- CsSrBr3 (P1), at 1 GPa: PBE calculated E_g^dir 4.515 eV
- thortveitite-type indium germanate (C2/m), uniaxial strain ε = -1.2% along [001]: PBEsol first-shell In bond distance (max.) 2.211 Å, mean transverse strain ε_trans 0.418 %
- Cd3SeTe2 (Imm2), (010)-plane biaxial strain: +1.5%: r2SCAN+rVV10 calculated electronic band gap 0.93 eV
- CsAu3AsCl (P3m1): PBE hole eff. mass (directional harmonic avg.) 0.330 m0, elastic tensor component C11 25.14 GPa, elastic tensor component C12 9.95 GPa, elastic tensor component C13 6.68 GPa, elastic tensor component C33 8.99 GPa
- SnSi3C4 (P-43m): PBE (remark: without LO-TO splitting) ω_max(Γ) 772 cm^-1
- BaZn2CTe (P3m1), using the BaCd2CTe cell parameters: PBE calculated electronic band gap 0.00 eV
- CoAgAl (P3m1): PET-OMat-S (machine-learned potential) volume per atom 14.5 Å3/atom
- zinc-blende SiGe: GFN1-xTB (tight binding) Voigt–Reuss–Hill shear modulus 39.01 GPa, Young's modulus E in the Hill approximation 100.0 GPa, relative total energy (P-3m1 phase taken as zero) -1.26 meV per atom